First-principles data

We ran r²SCAN on orthorhombic NpBC (Cmcm) and found that its ΔEf is -0.48 eV per atom.

We ran r²SCAN on RbCd2SnP3 (Ama2) (no spin) and found that its mean atomic volume is 27.9 Å³/atom.

We ran r²SCAN on tetragonal Ca₃La₃Sb₄ (calcium lanthanum antimonide) (I4mm) and found that its ΔEf is -1.24 eV per atom.

When orthorhombic sodium nickelate (Pmmn) is calculated with r2SCAN+rVV10, the ΔEf is -1.44 eV per atom.